First-principles data

r2SCAN predicts that Sr₂MgCu₃Sb₄ [P-4m2, tetragonal] has a Bader volume averaged over Sr sites of 20.1 Å3, a Bader volume averaged over Mg sites of 6.9 Å3, a Bader volume averaged over Cu sites of 17.5 Å3 and a Bader volume averaged over Sb sites of 34.6 Å3. r2SCAN gives HfNbMo₁₄ [Cmmm, orthorhombic] a Bader volume averaged over Hf sites of 13.2 Å3, a Bader volume averaged over Nb sites of 14.7 Å3 and a Bader volume averaged over Mo sites of 16.3 Å3.